## SiMe3(NMe2) adsorbed on Si(100)-(2×1), with one Cl on each dimer atom, coverage 0.85 per nm², intact
r2SCAN+rVV10 results
shortest nonbonded distance from adsorbate N to surface Cl: 3.04 Å